## (100)-oriented pyrite-type PdSe<sub>2</sub> surface, 12.4 Å film
PBEsol results
average nearest-neighbor distance ⟨d<sub>NN</sub>⟩: 2.461 Å
z<sub>max</sub> − z<sub>min</sub> of the slab's atomic positions: 10.84 Å
minimum interatomic distance: 2.404 Å

## (110)-oriented Co<sub>2</sub>PtAl surface in Pmmm, 4.3 Å film
PBEsol results
average nearest-neighbor distance ⟨d<sub>NN</sub>⟩: 2.461 Å
z<sub>max</sub> − z<sub>min</sub> of the slab's atomic positions: 2.532 Å
minimum interatomic distance: 2.364 Å

## Hf4SeS7, sheet
PBEsol results
average nearest-neighbor distance ⟨d<sub>NN</sub>⟩: 2.539 Å
z<sub>max</sub> − z<sub>min</sub> of the atomic positions: 3.082 Å
cell parameter a: 7.221 Å
mean interatomic distance between selenium and its 3 nearest neighbouring atoms: 2.662 Å
mean interatomic distance between sulfur and its 3 nearest neighbouring atoms: 2.532 Å

## (100)-oriented ordered Hf<sub>0.75</sub>Zr<sub>0.25</sub>N surface in Imm2, 4.7 Å film
LDA results
average nearest-neighbor distance ⟨d<sub>NN</sub>⟩: 2.082 Å
z<sub>max</sub> − z<sub>min</sub> of the slab's atomic positions: 3.020 Å
minimum interatomic distance: 2.025 Å

## (11-20)-oriented Au<sub>2</sub>AgSn surface in P-6m2, 6.3 Å film
PBEsol results
average nearest-neighbor distance ⟨d<sub>NN</sub>⟩: 2.738 Å
z<sub>max</sub> − z<sub>min</sub> of the slab's atomic positions: 4.431 Å
minimum interatomic distance: 2.710 Å

## BeZnSi<sub>2</sub>C<sub>2</sub>S<sub>2</sub>, atomically thin sheet
PBE results
average nearest-neighbor distance ⟨d<sub>NN</sub>⟩: 1.925 Å
z<sub>max</sub> − z<sub>min</sub> of the atomic positions: 3.265 Å
mean interatomic distance between beryllium and its 3 nearest neighbouring atoms: 1.845 Å
mean interatomic distance between zinc and its 3 nearest neighbouring atoms: 2.062 Å

## (110)-oriented Mo<sub>5</sub>As<sub>4</sub> surface in I4/m, 13.5 Å film
PBEsol results
average nearest-neighbor distance ⟨d<sub>NN</sub>⟩: 2.508 Å
z<sub>max</sub> − z<sub>min</sub> of the slab's atomic positions: 11.56 Å
minimum interatomic distance: 2.471 Å

## (11-20)-oriented rhombohedral CdSnO<sub>3</sub> surface, 8.2 Å film
PBEsol results
average nearest-neighbor distance ⟨d<sub>NN</sub>⟩: 2.064 Å
z<sub>max</sub> − z<sub>min</sub> of the slab's atomic positions: 7.364 Å
minimum interatomic distance: 1.989 Å

## (11-20)-oriented RbAsF<sub>6</sub> surface in R-3, 11.4 Å film
r2SCAN results
average nearest-neighbor distance ⟨d<sub>NN</sub>⟩: 1.892 Å
z<sub>max</sub> − z<sub>min</sub> of the slab's atomic positions: 10.23 Å
minimum interatomic distance: 1.734 Å

## ilmenite-type MnNiO3 in R-3, (0001) surface, 9.1 Å film
PBE results
remark: not the ground state; doubtful
average nearest-neighbor distance ⟨d<sub>NN</sub>⟩: 1.898 Å
z<sub>max</sub> − z<sub>min</sub> of the slab's atomic positions: 7.532 Å
minimum interatomic distance: 1.842 Å

## Cu2GeSe3 in Cc, (010) surface, 17.9 Å film
r2SCAN results
average nearest-neighbor distance ⟨d<sub>NN</sub>⟩: 2.375 Å
z<sub>max</sub> − z<sub>min</sub> of the slab's atomic positions: 16.25 Å
minimum interatomic distance: 2.328 Å

## (11-20)-oriented AgCoO<sub>2</sub> surface in R-3m, 8.5 Å film
PBEsol results
average nearest-neighbor distance ⟨d<sub>NN</sub>⟩: 1.909 Å
z<sub>max</sub> − z<sub>min</sub> of the slab's atomic positions: 7.020 Å
minimum interatomic distance: 1.818 Å